{"formula": "V8Co(110) surface", "sg": "I4/mmm", "case": "t_film = 12.3 Å", "xc": "r2SCAN", "mean nearest-neighbor separation [Å]": 2.487, "film thickness measured between the outermost atomic centers [Å]": 10.18, "closest atom–atom distance [Å]": 2.442}
{"formula": "InGaS2", "sg": "P63mc", "case": "neutral Ga monovacancy, cell size N_atoms = 32", "xc": "r2SCAN", "remark": "doubtful: the moment doesn't fit the electron count, so bands are partly filled on this k-mesh", "calculated largest energy gap near the Fermi level [eV]": 0.723, "calculated E_LUMO − E_HOMO [eV]": 0.000}
{"formula": "ScAlGe", "sg": "C2/m", "case": "(100) surface, 16.4 Å film", "xc": "PBEsol", "electronic DOS in a window of about ±0.2 eV centered on the Fermi energy [states/eV per atom]": 0.497}
{"formula": "Y3RhPd2Sn3(10-10) surface", "sg": "P-62m", "case": "t_film = 19.5 Å", "xc": "r2SCAN+SOC", "electron work function [eV]": 3.21}
{"formula": "RbK2SnSb3(010) surface", "sg": "Cm", "case": "t_film = 10.8 Å", "xc": "LDA", "electron work function [eV]": 3.26}
{"formula": "dimagnesium silicate", "sg": "Cmc21", "xc": "HSE06", "calculated largest energy gap near the Fermi level [eV]": 6.749, "calculated E_LUMO − E_HOMO [eV]": 6.749, "lab value": "Mg2SiO4 (forsterite, Pnma): band gap 8.8 eV"}
{"formula": "Cs2NiCl5(100) surface", "sg": "I4mm", "case": "t_film = 10.8 Å", "xc": "HSE06", "ionisation energy [eV]": 7.40}
{"formula": "Mg2CdZnS4(010) surface", "sg": "Cm", "case": "t_film = 8.0 Å", "xc": "PBEsol", "E_surf [J m-2]": 0.49}
{"formula": "triclinic copper(II) tungstate", "case": "Ru replacing Cu, 1-in-4 replacement", "xc": "r2SCAN", "remark": "not the ground state", "electronic DOS in a window of about ±0.4 eV centered on the Fermi energy [states/eV per atom]": 0.316, "spin polarization near the Fermi level [%]": -96.04, "net μ_spin per cell [Bohr magnetons]": 3, "largest local spin magnetic moment μ_spin [Bohr magnetons]": 1.004}
{"formula": "1T-platinum(IV) selenide", "case": "Ag replacing Pt, 1-in-9 replacement", "xc": "LDA", "electronic DOS in a window of about ±0.4 eV centered on the Fermi energy [states/eV per atom]": 0.307}
{"formula": "La2Au3GaAl4", "sg": "C222", "case": "Ba replacing La, 1-in-6 replacement", "xc": "PBEsol", "electronic DOS in a window of about ±0.4 eV centered on the Fermi energy [states/eV per atom]": 0.475}
{"formula": "ZrScIr3In2", "sg": "Pm", "xc": "r2SCAN", "V/N [Å³ per atom]": 18.7}
{"formula": "Ca5Mg", "sg": "P-62m", "case": "neutral Mg monovacancy, 36-atom supercell, Ca-rich conditions", "xc": "PET-OMat-S (machine-learned potential)", "formation energy [eV]": 1.06}
{"formula": "YIr2B2", "sg": "Fddd", "case": "(010) surface, 9.2 Å film", "xc": "mTASK", "calculated band gap [eV]": 0.00}
{"formula": "Hf6RuIn2", "sg": "P-62m", "case": "Zn replacing In, 1-in-6 replacement", "xc": "PBEsol", "energy of substitution [eV]": 0.39}
{"formula": "orthorhombic BFO(001) surface", "case": "t_film = 5.4 Å", "xc": "HSE06", "remark": "not the ground state", "calculated band gap [eV]": 2.30}